First-principles data

| crystal | system | method | remark | result |
|---|---|---|---|---|
| model 2 of the a-SiO₂/a-InGaZnO₄ interface with a nearby O vacancy and added N | 6.6 Å from interface 1 on the amorphous InGaZnO₄ side | TASK | one site in one model; a metastable level in HSE06; the glass itself may hold the carrier; the same calculation in HSE06 missed its lab check | transition level above valence band of amorphous InGaZnO4 (0/-1) 0.40 eV |
| interstitial O near the a-Al₂O₃/a-InGaZnO₄ interface | 0.8 Å into the amorphous InGaZnO4 from interface 1, bonded to 1 O at charge +2, bonded to 1 Al + 1 Ga + 1 Zn at charge -2 | TASK | one site in one model; the glass itself may hold the carrier; includes a wider rearrangement of the stack; the defect moves or rebonds away from this site; not converged with the cell's size; the same calculation in HSE06 missed its lab check | transition level above valence band of amorphous InGaZnO4 (+1/-2) 0.38 eV |